Simulation summary

triclinic As1 N1 P6 Pt4 in P1, triclinic was studied in r2SCAN0 (remark: doubtful: it includes the strain energy of another functional's geometry), where its enthalpy of mixing ΔH_mix from the P21 end members Pt2P3N and Pt2AsP3 equals 45.70 meV per atom.